DFT results

amorphous In-Ga oxide (In:Ga = 2:1), In atom (bonded to 6 O; 2.99 Å from the defect) at interstitial H (charge -1; as a hydroxyl; nearest metals Ga at 2.3 Å, In at 2.6 Å, Ga at 2.7 Å, In at 3.0 Å and Ga at 3.5 Å)
functional: HSE06 on r2SCAN geometries
remark: such values missed their lab check, which had only other elements; a learned potential made the glass; it may ionize in a larger cell; metals trap two of the electrons, and in HSE06 such forms are almost never as stable as charge +1; includes a lasting rearrangement of the glass
¹¹⁵In NMR quadrupolar coupling parameter C_Q: 236 MHz

amorphous In2O3, In atom (bonded to 5 O; 3.90 Å from the defect) at an O vacancy (charge +2; the missing O was bonded to 3 In; nearest metals In at 2.4 Å, In at 2.6 Å, In at 2.8 Å, In at 3.8 Å and In at 3.9 Å)
functional: LAK on r2SCAN geometries
remark: such values missed their lab check, which had only other elements; a learned potential made the glass
¹¹⁵In NMR quadrupolar coupling parameter C_Q: -297 MHz

amorphous InGaZnO4, In atom (bonded to 6 O; 3.64 Å from the defect) at an O vacancy holding one H (charge -1; as H on metal; the missing O was bonded to 2 In and 1 Zn; nearest metals In at 1.9 Å, Zn at 2.2 Å, In at 2.2 Å, Ga at 3.3 Å and Ga at 3.6 Å)
functional: LAK on r2SCAN geometries
remark: such values missed their lab check, which had only other elements; a learned potential made the glass; it may ionize in a larger cell; metals trap two of the electrons, and in HSE06 such forms are almost never as stable as charge +1; includes a lasting rearrangement of the glass
¹¹⁵In NMR quadrupolar coupling parameter C_Q: -200 MHz

amorphous ternary oxide containing indium and gallium in a mole ratio of 1 to 2, In atom (bonded to 5 O; 2.76 Å from the defect) at an O vacancy (charge 0; the missing O was bonded to 2 In and 2 Ga; nearest metals Ga at 1.8 Å, In at 1.8 Å, Ga at 2.2 Å, In at 2.8 Å and Ga at 3.5 Å)
functional: LAK on r2SCAN geometries
remark: such values missed their lab check, which had only other elements; a learned potential made the glass; includes a lasting rearrangement of the glass
¹¹⁵In NMR quadrupolar coupling parameter C_Q: 459 MHz

amorphous ternary oxide containing indium and zinc in a mole ratio of 1 to 1, In atom (bonded to 5 O; to 6 O without the defect; 2.24 Å from the defect) at an O vacancy (charge 0; the missing O was bonded to 4 In; nearest metals In at 1.9 Å, In at 2.1 Å, In at 2.2 Å, In at 2.4 Å and Zn at 3.5 Å)
functional: r²SCAN
remark: such values missed their lab check, which had only other elements; a learned potential made the glass; it may ionize in a larger cell
¹¹⁵In NMR quadrupolar coupling parameter C_Q: -198 MHz
asymmetry parameter of the nuclear quadrupole interaction: 0.66

a-In–Ga–Zn–O with cation ratio In:Ga:Zn = 3:1:1, In atom (bonded to 6 O; 3.16 Å from the defect) at an O vacancy holding two H (charge 0; as two H on metals; the missing O was bonded to 3 In; nearest metals In at 2.0 Å, In at 2.2 Å, In at 2.5 Å, Zn at 2.6 Å and In at 3.6 Å)
functional: r²SCAN
remark: such values missed their lab check, which had only other elements; a learned potential made the glass
¹¹⁵In NMR quadrupolar coupling parameter C_Q: 70 MHz
asymmetry parameter of the nuclear quadrupole interaction: 0.40

amorphous In-Ga-Zn oxide (In:Ga:Zn = 2:1:1), In atom (bonded to 5 O at 2.05 to 2.38 Å), defect-free, quenched sample 2
functional: LAK on r2SCAN geometries
remark: such values missed their lab check, which had only other elements; a learned potential made the glass
¹¹⁵In NMR quadrupolar coupling parameter C_Q: 147 MHz

amorphous In-Ga-Zn oxide (In:Ga:Zn = 2:3:1), In atom (bonded to 5 O at 2.05 to 2.22 Å), defect-free, quenched sample 2
functional: HSE06 on r2SCAN geometries
remark: such values missed their lab check, which had only other elements; a learned potential made the glass
¹¹⁵In NMR quadrupolar coupling parameter C_Q: 237 MHz

amorphous ternary oxide containing indium and zinc in a mole ratio of 5 to 1, In atom (bonded to 6 O; to 5 O without the defect; 3.43 Å from the defect) at interstitial H (charge -1; as H on metal; nearest metals In at 1.9 Å, In at 2.0 Å, In at 2.7 Å, In at 2.9 Å and In at 3.4 Å)
functional: r²SCAN
remark: such values missed their lab check, which had only other elements; a learned potential made the glass; usually not the lowest form at this charge; includes a lasting rearrangement of the glass
¹¹⁵In NMR quadrupolar coupling parameter C_Q: 199 MHz
asymmetry parameter of the nuclear quadrupole interaction: 0.72

a-In–Ga–Zn–O with cation ratio In:Ga:Zn = 3:2:1, In atom (bonded to 6 O; 3.08 Å from the defect) at interstitial H (charge -1; as H on metal; nearest metals Ga at 1.8 Å, In at 2.0 Å, Zn at 2.4 Å, In at 2.5 Å and Ga at 2.8 Å)
functional: HSE06 on r2SCAN geometries
remark: such values missed their lab check, which had only other elements; a learned potential made the glass; usually not the lowest form at this charge; includes a lasting rearrangement of the glass
¹¹⁵In NMR quadrupolar coupling parameter C_Q: 182 MHz

a-In–Ga–Zn–O with cation ratio In:Ga:Zn = 1:1:2, In atom (bonded to 5 O; to 6 O without the defect; 3.89 Å from the defect) at an O vacancy (charge +2; the missing O was bonded to 2 In and 1 Ga; nearest metals In at 2.2 Å, Ga at 2.5 Å, In at 2.5 Å, Zn at 3.4 Å and In at 3.9 Å)
functional: r²SCAN
remark: such values missed their lab check, which had only other elements; a learned potential made the glass; includes a lasting rearrangement of the glass
¹¹⁵In NMR quadrupolar coupling parameter C_Q: 107 MHz
asymmetry parameter of the nuclear quadrupole interaction: 0.55

a-In–Ga–Zn–O with cation ratio In:Ga:Zn = 2:1:3, In atom (bonded to 6 O; to 5 O without the defect; 3.57 Å from the defect) at interstitial H (charge -1; as a hydroxyl; nearest metals Zn at 2.4 Å, Ga at 2.5 Å, In at 2.7 Å, In at 2.7 Å and In at 2.7 Å)
functional: r²SCAN
remark: such values missed their lab check, which had only other elements; a learned potential made the glass; metals trap two of the electrons, and in HSE06 such forms are almost never as stable as charge +1; includes a lasting rearrangement of the glass
¹¹⁵In NMR quadrupolar coupling parameter C_Q: -72 MHz
asymmetry parameter of the nuclear quadrupole interaction: 0.65

amorphous In-Ga-Zn oxide (In:Ga:Zn = 5:1:3), In atom (bonded to 6 O; 2.90 Å from the defect) at interstitial H (charge +1; as a hydroxyl; nearest metals Zn at 2.4 Å, In at 2.7 Å, In at 2.9 Å, In at 2.9 Å and In at 2.9 Å)
functional: r²SCAN
remark: such values missed their lab check, which had only other elements; a learned potential made the glass; includes a lasting rearrangement of the glass
¹¹⁵In NMR quadrupolar coupling parameter C_Q: -184 MHz
asymmetry parameter of the nuclear quadrupole interaction: 0.34

a-In–Ga–Zn–O with cation ratio In:Ga:Zn = 3:1:2, In atom (bonded to 6 O; 2.59 Å from the defect) at an O vacancy holding one H (charge +1; as H on metal; the missing O was bonded to 3 In and 1 Zn; nearest metals Zn at 1.8 Å, In at 2.1 Å, In at 2.5 Å, In at 2.6 Å and Zn at 3.6 Å)
functional: HSE06 on r2SCAN geometries
remark: such values missed their lab check, which had only other elements; a learned potential made the glass
¹¹⁵In NMR quadrupolar coupling parameter C_Q: -219 MHz

amorphous In-Ga-Zn oxide (In:Ga:Zn = 1:2:1), In atom (bonded to 5 O; 2.60 Å from the defect) at interstitial H (charge -1; as H on metal; nearest metals In at 1.8 Å, In at 2.6 Å, In at 3.2 Å, In at 3.4 Å and Ga at 3.4 Å)
functional: LAK on r2SCAN geometries
remark: such values missed their lab check, which had only other elements; a learned potential made the glass; usually not the lowest form at this charge
¹¹⁵In NMR quadrupolar coupling parameter C_Q: 152 MHz

amorphous In-Ga-Zn oxide (In:Ga:Zn = 10:1:1), In atom (bonded to 5 O and 1 H; to 6 O without the defect; 2.31 Å from the defect) at an O vacancy holding one H (charge +1; as H on metal; the missing O was bonded to 4 In; nearest metals In at 2.2 Å, In at 2.2 Å, In at 2.3 Å, In at 2.3 Å and In at 3.4 Å)
functional: HSE06 on r2SCAN geometries
remark: such values missed their lab check, which had only other elements; a learned potential made the glass
¹¹⁵In NMR quadrupolar coupling parameter C_Q: 157 MHz

a-In–Ga–Zn–O with cation ratio In:Ga:Zn = 1:3:2, In atom (bonded to 6 O; 2.85 Å from the defect) at interstitial H (charge -1; as a hydroxyl; nearest metals Zn at 2.5 Å, In at 2.7 Å, Ga at 2.8 Å, In at 2.8 Å and In at 3.0 Å)
functional: HSE06 on r2SCAN geometries
remark: such values missed their lab check, which had only other elements; a learned potential made the glass; metals trap two of the electrons, and in HSE06 such forms are almost never as stable as charge +1; includes a lasting rearrangement of the glass
¹¹⁵In NMR quadrupolar coupling parameter C_Q: 121 MHz

amorphous In-Zn oxide (In:Zn = 1:2), In atom (bonded to 5 O and 1 H; to 6 O without the defect; 2.16 Å from the defect) at an O vacancy holding one H (charge +1; as H on metal; the missing O was bonded to 2 In and 2 Zn; nearest metals Zn at 1.9 Å, In at 2.1 Å, In at 2.3 Å, Zn at 2.9 Å and Zn at 3.5 Å)
functional: LAK on r2SCAN geometries
remark: such values missed their lab check, which had only other elements; a learned potential made the glass
¹¹⁵In NMR quadrupolar coupling parameter C_Q: 101 MHz

amorphous In-Ga oxide (In:Ga = 3:1), In atom (neighbours O at 2.03, 2.08, 2.11, 2.12 and 2.31 Å; nearest metal In at 3.19 Å; 2.42 Å from the defect) at an O vacancy (charge +2; the missing O was bonded to 4 In; nearest metals In at 2.4 Å, In at 2.5 Å, In at 2.6 Å, In at 3.1 Å and In at 3.2 Å)
functional: LAK on r2SCAN geometries
remark: such values missed their lab check, which had only other elements; a learned potential made the glass; includes a lasting rearrangement of the glass
¹¹⁵In NMR quadrupolar coupling parameter C_Q: 226 MHz
asymmetry parameter of the nuclear quadrupole interaction: 0.10

a-In–Ga–Zn–O with cation ratio In:Ga:Zn = 5:1:6, In atom (bonded to 6 O; to 5 O without the defect; 2.94 Å from the defect) at an O vacancy holding one H (charge +1; as H on metal; the missing O was bonded to 3 In; nearest metals In at 2.1 Å, In at 2.3 Å, In at 2.6 Å, In at 2.9 Å and In at 3.3 Å)
functional: HSE06 on r2SCAN geometries
remark: such values missed their lab check, which had only other elements; a learned potential made the glass
¹¹⁵In NMR quadrupolar coupling parameter C_Q: -209 MHz

a-In–Ga–Zn–O with cation ratio In:Ga:Zn = 1:1:4, In atom (bonded to 6 O; 3.47 Å from the defect) at an O vacancy (charge 0; the missing O was bonded to 1 In, 1 Ga and 1 Zn; nearest metals Ga at 1.4 Å, In at 1.8 Å, Zn at 2.5 Å, In at 3.5 Å and In at 3.5 Å)
functional: LAK on r2SCAN geometries
remark: such values missed their lab check, which had only other elements; a learned potential made the glass
¹¹⁵In NMR quadrupolar coupling parameter C_Q: 110 MHz

a-In–Ga–Zn–O with cation ratio In:Ga:Zn = 2:1:2, In atom (bonded to 6 O at 2.09 to 2.32 Å), defect-free quenched configuration #2
functional: HSE06 on r2SCAN geometries
remark: such values missed their lab check, which had only other elements; a learned potential made the glass
¹¹⁵In NMR quadrupolar coupling parameter C_Q: 183 MHz

a-In–Ga–Zn–O with cation ratio In:Ga:Zn = 4:1:1, In atom (bonded to 5 O; 3.62 Å from the defect) at an O vacancy (charge 0; the missing O was bonded to 2 In, 1 Ga and 1 Zn; nearest metals Ga at 1.3 Å, In at 2.0 Å, In at 2.4 Å, Zn at 2.5 Å and In at 3.5 Å)
functional: r²SCAN
remark: such values missed their lab check, which had only other elements; a learned potential made the glass
¹¹⁵In NMR quadrupolar coupling parameter C_Q: 208 MHz
asymmetry parameter of the nuclear quadrupole interaction: 0.64

amorphous In-Ga-Zn oxide (In:Ga:Zn = 2:2:1), In atom (bonded to 5 O at 2.06 to 2.23 Å), defect-free, quenched sample 3
functional: r2SCAN with semicore states
remark: such values missed their lab check, which had only other elements; a learned potential made the glass
¹¹⁵In NMR quadrupolar coupling parameter C_Q: -177 MHz

a-In–Ga–Zn–O with cation ratio In:Ga:Zn = 4:2:3, In atom (bonded to 5 O; 3.73 Å from the defect) at interstitial H (charge -1; as a hydroxyl; nearest metals Ga at 2.2 Å, Zn at 2.2 Å, Ga at 2.5 Å, Zn at 2.6 Å and In at 3.1 Å)
functional: LAK on r2SCAN geometries
remark: such values missed their lab check, which had only other elements; a learned potential made the glass; metals trap two of the electrons, and in HSE06 such forms are almost never as stable as charge +1; includes a lasting rearrangement of the glass
¹¹⁵In NMR quadrupolar coupling parameter C_Q: 329 MHz

amorphous ternary oxide containing indium and gallium in a mole ratio of 1 to 1, In atom (bonded to 5 O at 2.03 to 2.27 Å), defect-free quenched configuration #2
functional: LAK on r2SCAN geometries
remark: such values missed their lab check, which had only other elements; a learned potential made the glass; the sign means little, as η is near 1
¹¹⁵In NMR quadrupolar coupling parameter C_Q: 205 MHz

amorphous In-Zn oxide (In:Zn = 1:3), In atom (bonded to 6 O; 3.66 Å from the defect) at an O vacancy (charge +2; the missing O was bonded to 4 Zn; nearest metals Zn at 2.4 Å, Zn at 2.5 Å, Zn at 2.6 Å, Zn at 2.6 Å and Zn at 3.3 Å)
functional: LAK on r2SCAN geometries
remark: such values missed their lab check, which had only other elements; a learned potential made the glass; includes a lasting rearrangement of the glass
¹¹⁵In NMR quadrupolar coupling parameter C_Q: -226 MHz